Compound  System  Functional  Remark  Total reaction energy per atom removed [eV]
amorphous form of AlF₃  reaction Al* + 3 F* + HCOOH(g) → Al vacancy + AlF2(HCOO)(g) + HF(g) at a top Al atom (originally bonded to 5 F), simulation cell with a 1.39 nm² cross-section parallel to the surface  r2SCAN+rVV10  this method missed its lab check on which materials etch; one site of one small amorphous model  4.04